First-principles data

Al2CrOs3 (space group #65) was studied in DFT-PBEsol, where its computed band gap equals 0.00 eV.

Within revTPSS, AsB4P3 (space group #38) (in the B4P3Sb lattice) is found to have a computed band gap of 1.11 eV.